Q: What does r2SCAN+rVV10 give for Cr2MnTe6V (R3, rhombohedral)?
A: The nearest neighbours (V–Te) is 2.70 Å, the nearest neighbours (Cr–Te) is 2.72 Å and the nearest neighbours (Mn–Te) is 2.73 Å.

Task: estimate the r²SCAN result for Ce3InNiPt2Sn2 (Amm2, orthorhombic).
Answer: nearest neighbours (Ni–Sn) 2.70 Å, nearest neighbours (Ni–In) 2.78 Å, nearest neighbours (Pt–In) 2.94 Å and nearest neighbours (Ce–Pt) 3.05 Å